Simulation summary

crystal & symmetry & system & method & result \\
\hline
Ba2NF & R-3m & - & HSE06 & theoretical band gap 1.9 eV \\
Cs2MoF5 & P4/mmm & neutral F vacancy (5-fold site), 32-atom cell & TM & net spin moment of the cell 1 μB; largest spin moment on one atom 2.901 μB \\
La3In2Ga & P-3m1 & (10-10) surface, 14.1 Å film & r2SCAN & mean distance to the nearest neighbour 3.245 Å; distance between the film's outermost nuclei 12.45 Å; shortest distance between two atoms 3.158 Å \\
SrCaHgAs2 & Cmc21 & - & HSE06 & theoretical band gap 0.7 eV \\